Within r2SCAN + SOC, Sn2CuTeS3 in R-3m, No. 166 is found to have a valence spin splitting of 0.00 meV, a valence spin splitting coefficient α of 0.00 eV Å, a conduction spin splitting of 0.00 meV and a conduction spin splitting coefficient α of 0.00 eV Å.
Within r2SCAN + SOC, ZrLiRbS3 in P21/m, No. 11 is found to have a valence spin splitting of 0.00 meV, a valence spin splitting coefficient α of 0.00 eV Å, a conduction spin splitting of 0.00 meV and a conduction spin splitting coefficient α of 0.00 eV Å.